Q: What does r²SCAN+rVV10, from the Fermi surface give for Na3In5F12 (Im-3)?
A: The mean plasma frequency is 2.43 eV.

Task: estimate the r²SCAN, from the Fermi surface result for SrTaN2 (#166).
Answer: mean plasma frequency 5.10 eV

Q: What does r²SCAN, from the Fermi surface give for Zn4Si (#164)?
A: The mean plasma frequency is 7.72 eV.

Q: What does r²SCAN, from the Fermi surface give for TiNbS4 (C2/m)?
A: The mean plasma frequency is 3.49 eV.

Task: estimate the r²SCAN, from the Fermi surface result for BaNb3O6 (#189).
Answer: mean plasma frequency 1.94 eV

Q: What does r²SCAN, from the Fermi surface give for Mg2Cu3Si (P63/mmc)?
A: The mean plasma frequency is 5.32 eV.

Q: What does r²SCAN, from the Fermi surface give for CrB-type YGe?
A: The mean plasma frequency is 3.90 eV.

Task: estimate the r²SCAN, from the Fermi surface result for Ir2Ga3 (#116).
Answer: mean plasma frequency 3.04 eV

Task: estimate the r²SCAN, from the Fermi surface result for K4Sn3Nb8O24 (R3m).
Answer: mean plasma frequency 2.35 eV

Q: What does r²SCAN, from the Fermi surface give for YReC2 (P63/mmc)?
A: The mean plasma frequency is 2.63 eV.

Task: estimate the r²SCAN, from the Fermi surface result for Nd2SbTe5 (#38).
Answer: mean plasma frequency 4.37 eV

Task: estimate the r²SCAN, from the Fermi surface result for Cu5AlSi (#8).
Answer: mean plasma frequency 6.99 eV

Task: estimate the r²SCAN+rVV10, from the Fermi surface result for Au3Sn2 (#166).
Answer: mean plasma frequency 8.20 eV

Q: What does r²SCAN+rVV10, from the Fermi surface give for HgIn6Te4 (#2)?
A: The mean plasma frequency is 3.62 eV.

Q: What does r²SCAN, from the Fermi surface give for α2-Ti3Al?
A: The mean plasma frequency is 2.26 eV.

Q: What does r²SCAN, from the Fermi surface give for CsHgZnF6 (#131)?
A: The mean plasma frequency is 2.60 eV.

Q: What does r²SCAN, from the Fermi surface give for CuAuBe2 (#225)?
A: The mean plasma frequency is 9.38 eV.

Task: estimate the r²SCAN+rVV10, from the Fermi surface result for CsRb2BaBi4O12 (#123).
Answer: mean plasma frequency 2.86 eV

Task: estimate the r²SCAN+rVV10, from the Fermi surface result for AsTeSe4 (#12).
Answer: mean plasma frequency 3.34 eV

Task: estimate the r²SCAN, from the Fermi surface result for V5PS3 (Cm).
Answer: mean plasma frequency 1.77 eV

Task: estimate the r²SCAN, from the Fermi surface result for AlB2-type TaB2.
Answer: mean plasma frequency 9.45 eV

Q: What does r²SCAN+rVV10, from the Fermi surface give for Ag3Sn (#221)?
A: The mean plasma frequency is 8.22 eV.

Task: estimate the r²SCAN+rVV10, from the Fermi surface result for LiBaTe2 (#129).
Answer: mean plasma frequency 4.30 eV

Task: estimate the r²SCAN, from the Fermi surface result for Ta2WRe (#123).
Answer: mean plasma frequency 6.22 eV

Task: estimate the r²SCAN, from the Fermi surface result for Ca3WN3 (Cmcm).
Answer: mean plasma frequency 1.76 eV

Q: What does r²SCAN+rVV10, from the Fermi surface give for Li2Ir (P6/mmm)?
A: The mean plasma frequency is 6.79 eV.

Q: What does r²SCAN+rVV10, from the Fermi surface give for BiSb2Te (R3m)?
A: The mean plasma frequency is 8.80 eV.

Task: estimate the r²SCAN, from the Fermi surface result for AsP (#225).
Answer: mean plasma frequency 9.74 eV

Task: estimate the r²SCAN, from the Fermi surface result for Mg2TiNi2 (#164).
Answer: mean plasma frequency 4.53 eV

Q: What does r²SCAN, from the Fermi surface give for ReIr (#51)?
A: The mean plasma frequency is 5.99 eV.

Task: estimate the r²SCAN, from the Fermi surface result for Rb4KBa (#123).
Answer: mean plasma frequency 2.79 eV

Task: estimate the r²SCAN+rVV10, from the Fermi surface result for HfBeAs (#187).
Answer: mean plasma frequency 7.01 eV